DFT (r2SCAN) predicts that LiMgGaAlPbBi (P-1) has a density ρ of 6.11 g/cm^3, an energy relative to the most stable decomposition products of 74 meV atom⁻¹, an atomization energy per atom of 2.67 eV per atom and a D(E<sub>F</sub>) of 0.20 per eV per atom. DFT (r2SCAN) predicts that a (010) slab of KTlBiF<sub>6</sub> (Pc) has a surface energy per unit area of 0.4 J/m2.